[r2SCAN+rVV10] a bilayer of GaSe-type Ga2SSe (S-Ga-Ga-Se from the bottom) on PtSe2 with its upper layer shifted 5/6 of the cell's long diagonal from AbC CaaC stacking, sites lettered from the bottom, anions in capitals, strained to a common lattice, AbC AbbA is at 1/3 (remark: not checked against measurements): energy relative to AbC AbbA stacking = 46.28 meV per unit cell, vertical separation between the closest atomic planes of neighboring layers = 3.559 Å, electrostatic potential offset between vacuum plateaus (top minus bottom) = 291.6 mV